Within HSE06 hybrid DFT, the complex formed by a Zn-for-Ga substitution and an Al-for-Ga substitution (Zn_Ga–Al_Ga) in β-Ga2O3 in C2/m, #12 (charge 0, spin 1/2, on the Ga site with 4 O at a mean 1.84 Å and the Ga site with 6 O at a mean 2.00 Å, about C1 symmetry, nucleus: Ga with 4 O at 1.83 to 1.87 Å, 3.26 Å from the atom with the most spin) is found to have a CQ(⁶⁹Ga) of 19.6 MHz, an asymmetry of the EFG tensor of 0.70, a Voronoi spin population of the atom of -0.002 electrons, a spin-up minus spin-down s occupation in the atom's PAW sphere of -0.001 electrons, a site-projected net spin of p character (PAW sphere) of -0.002 electrons and an integrated d spin density inside the atomic PAW sphere of 0.001 electrons.
The complex formed by a Sn-for-Ga substitution and a Mn-for-Ga substitution (Sn_Ga–Mn_Ga) in wurtzite GaN (charge +1, spin 2, about C1 symmetry, nucleus: Ga with 4 N at 1.94 to 1.95 Å, 3.11 Å from the atom with the most spin) was studied in PBEsol on HSE06 geometries, where its CQ(⁶⁹Ga) equals -3.59 MHz and its Voronoi spin population of the atom equals 0.015 electrons.